When missing O atom near the interface of amorphous HfO$_{2}$ with amorphous InGa$_{3}$Zn$_{2}$O$_{8}$ (distance to interface 1 = 3.4 Å, in a-HfO$_{2}$, Hf coordination number 4) is calculated with TASK (remark: one site in one model; shallow levels aren't counted; a lower structure may be missing), the stable charge across the gap of amorphous InGa3Zn2O8 is 2 e. We ran B2GP-PLYP-D3(BJ)//ωB97X-D3(BJ) on the gas-phase DEA channel SnF(NH$_{2}$)$_{2}$ + e⁻ → SnF(NH$_{2}$)⁻ + NH$_{2}$ (remark: not checked against measurements) and found that its thermochemical threshold energy at 0 K is 0.54 eV. We ran ωB97M-V//ωB97X-D3(BJ) on gaseous Co(OH)2 (name: dihydroxocobalt) and found that its Co 3d share of the orbital emptied by vertical ionization is 73 %, its Co 4s share of the orbital emptied by vertical ionization is 22 % and its root-mean-square radius of the orbital emptied by vertical ionization is 1.0 Å. When wurtzite GaN with Sc on 50% of the cation sites ((0001) film at -1% biaxial strain, one quasi-random Ga24Sc24N48 cell, uniform polarization reversal through the layered hexagonal structure) is calculated with r2SCAN+rVV10, the spontaneous polarization (half the charge switched along c) is 108.2 μC/cm², the mean travel of the anions relative to the cations is 1.118 Å and the effective charge of an anion over its travel is -3.04 e. When the gas-phase dissociative electron attachment e⁻ + Mo(O)EtCl → MoEtCl⁻ (rearranged) + O is calculated with B2GP-PLYP-D3(BJ)//ωB97X-D3(BJ) (remark: not checked against measurements; a ground state's spin is unsure), the thermochemical threshold energy at 0 K is 5.57 eV. When the Co atom at a Σ9 [1$\bar{1}$0] asymmetric tilt boundary with (111)/($\bar{1}$$\bar{1}$5) boundary planes in fcc Cu (one impurity atom per 1.00 nm²) is calculated with RPBE (remark: only its sign in r2SCAN was checked against measurements), the Rice-Wang change in the work of separation per solute atom (negative if embrittling) (solute at its most stable site on either fracture surface) is -0.03 eV. We ran DFT (LDA) on P42/nmc tetragonal Hf$_{0.5}$Zr$_{0.5}$O$_{2}$, Er on 6.25% of cation sites, compensating O vacancies on 1.56% of O sites (epitaxial constraint: polar phase (001), biaxial strain -2%, orientation of lowest energy for this phase, 1 SQS, Hf$_{15}$Zr$_{15}$Er$_{2}$O$_{63}$) (remark: not checked against measurements) and found that its mean optical permittivity is 5.35. When an O atom (bonded to 1 In and 2 Ga at 1.86 to 2.15 Å) in a-InGaO (In:Ga = 1:5) (pristine structure from quench run 1) is calculated with r2SCAN with semicore states (remark: such values missed their lab check; a learned potential made the glass), the quadrupole coupling C_Q of ¹⁷O is 6.71 MHz. When polar orthorhombic (Pca21) HfO$_{2}$ with Gd on 3.12% of the cation sites and Ta on 3.12% of the cation sites (stress-free, one Hf$_{30}$GdTaO$_{64}$ SQS, homogeneous ferroelectric reversal along the tetragonal-mediated path) is calculated with DFT-PBEsol (remark: the same calculation in r2SCAN+rVV10 missed its lab check; real films switch at far lower fields), the intrinsic coercive field from the path's steepest slope (forward) is 16.6 MV/cm and the intrinsic coercive field from the path's steepest slope (backward) is 16.8 MV/cm. When LuRh3C [Pm-3m] (r2SCAN structure) is calculated with DFT-r2SCAN, the product ρλ of resistivity and mean free path (constant mean free path) is 104 ×10⁻¹⁶ Ω m². When SiGe:P (F-43m, N_P = 2.2×10²⁰ cm⁻³, 0.926% of Ge sites) (neutral dopants arranged periodically in an ordered alloy, fixed undoped r2SCAN cell, without spin-orbit interaction) is calculated with DFT-r2SCAN (remark: the same calculation in HSE06 missed its lab check), the Fermi level above the valence band edge is 0.865 eV, the optical effective mass of the electrons is 0.322 m_e and the unscreened plasma energy is 0.963 eV. We ran r2SCAN + Landauer transport on the fluorine-containing [1$\bar{1}$0] symmetric tilt boundary Σ11(113) in bcc molybdenum (interstitial, 3.04 solute atoms/nm²) (remark: this method missed its lab check on pure metals' clean boundaries; the solute changed the boundary's structure; may not be converged) and found that its specific resistance added to the clean boundary's is 0.201 fΩ m², its specific resistance is 1.06 fΩ m², its mean electron reflection probability is 56.4 % and its Landauer conductance per area is 0.5324 ×10¹⁵ S/m².